Computed values

Crystal & System & Method & Remark & Vertical level above valence band of bixbyite In2O3 (charge 0 to +1) [eV] & Relaxation energy after the vertical transition (charge 0 to +1) [eV] & Mass-weighted displacement ΔQ between the charge states (+1/0) [amu^½ Å] \\
\hline
H interstitial near the amorphous Al$_2$O$_3$/bixbyite In$_2$O$_3$(001) interface & 7.3 Å into the bixbyite In2O3 from interface 1, bonded to 1 O at charge +1, bonded to 2 In at charge -1 & HSE06 hybrid DFT & one site in one model; one charge is only metastable; its depth differs with its charge; this method missed its lab check; includes rebonding & 0.33 & 5.08 & 5.7 \\